Calculated properties

SG4 run on B20 CoSi (space group P213, #198) finished: min. optical phonon freq. at Γ (imag. as negative) = 206.0 cm^-1
DFT (r2SCAN) run on monoclinic La3Y3InGa2Ge3 (space group C2, #5), +3% biaxial strain in the (001) plane finished: min. optical phonon freq. at Γ (imag. as negative) = 63.35 cm^-1
MACE-MPA-0 (machine-learned potential) run on VZnGa2 (space group P4/mmm) finished: min. optical phonon freq. at Γ (imag. as negative) = 130.8 cm^-1
hybrid DFT (HSE06) run on tetragonal Y2SbTe (space group P4/mmm, #123), on the lattice of In2SbTe finished: min. optical phonon freq. at Γ (imag. as negative) = 56.16 cm^-1